DFT results

HSE gives Cl on O's site in amorphous In-Ga-Zn oxide (In:Ga:Zn = 2:3:1) (at an O site originally bonded to Ga at 1.85 Å, Ga at 2.02 Å, In at 2.09 Å) (remark: a learned potential made the glass; not checked against measurements; one site in one model) a reaction energy of filling the O vacancy (negative if favourable) (from ½Cl2, charge 0 when empty and +1 when filled, Fermi level at the conduction band minimum) of -1.50 eV and a reaction energy of filling the O vacancy (negative if favourable) (from ½Cl2, charge +2 when empty and +1 when filled, Fermi level at the conduction band minimum) of -1.18 eV.
HSE06 (relaxed in HSE06) gives one Cl atom replacing one O atom in amorphous In-Ga-Zn oxide (In:Ga:Zn atomic ratio 10:1:1) (mean over sites) (remark: a learned potential made the glass; not checked against measurements; the sites that gave a value needn't be typical) a reaction energy of filling the O vacancy (negative if favourable) (from ½Cl2, charge 0 when empty and +1 when filled, Fermi level at the conduction band minimum) of -1.73 eV and a reaction energy of filling the O vacancy (negative if favourable) (from ½Cl2, charge +2 when empty and +1 when filled, Fermi level at the conduction band minimum) of -1.42 eV.
HSE gives N_O in a-InGaZnO$_{4}$ (cooling rate 3 K/ps) (at an O site originally bonded to Zn at 1.99 Å, In at 2.03 Å, In at 2.05 Å) (remark: a learned potential made the glass; not checked against measurements, and a related check on crystals missed; one site in one model) a reaction energy of filling the O vacancy (negative if favourable) (from ½N2, charge 0 when empty and -1 when filled, Fermi level at the conduction band minimum) of 1.06 eV and a reaction energy of filling the O vacancy (negative if favourable) (from ½N2, charge +2 when empty and -1 when filled, Fermi level at the conduction band minimum) of 0.18 eV.
DD-PBE0 gives a substitutional chlorine impurity (Cl_O) in an amorphous oxide of In and Zn in the atomic ratio 1:3 (at an O site originally bonded to Zn at 2.02 Å, In at 2.11 Å, In at 2.11 Å, In at 2.45 Å) (remark: a learned potential made the glass; not checked against measurements; one site in one model) a reaction energy of filling the O vacancy (negative if favourable) (from ½Cl2, charge 0 when empty and +1 when filled, Fermi level at the conduction band minimum) of -1.23 eV and a reaction energy of filling the O vacancy (negative if favourable) (from ½Cl2, charge +2 when empty and +1 when filled, Fermi level at the conduction band minimum) of -0.90 eV.